Simulation summary

Within r²SCAN ΔSCF, a Zn atom (neighbours O at 1.92, 1.98, 2.13 and 2.29 Å; H at 1.69 Å; nearest metal Ga at 2.99 Å; 1.69 Å from the defect) at interstitial H (charge -1; as H on metal; nearest metals Zn at 1.7 Å, In at 2.0 Å, Ga at 2.5 Å, Zn at 3.0 Å and In at 3.1 Å) in amorphous 4:2:3 indium-gallium-zinc oxide (remark: not checked against measurements; a learned potential made the glass; usually not the lowest form at this charge; includes a lasting rearrangement of the glass; without the cell's charged background, about 0.2 eV higher per unit of positive charge) is found to have a Zn 2p XPS binding energy shift vs. the mean over Zn atoms in the defect-free film of -0.04 eV.
Within LAK ΔSCF on r²SCAN geometries, a Zn atom (neighbours O at 1.97, 1.98, 2.05, 2.25 and 2.29 Å; nearest metal Ga at 2.92 Å) in InGaZnO$_4$ (amorphous) (defect-free, quenched sample 4) (remark: not checked against measurements; a learned potential made the glass) is found to have a Zn 2p XPS binding energy shift vs. the mean over Zn atoms in the defect-free film of 0.22 eV.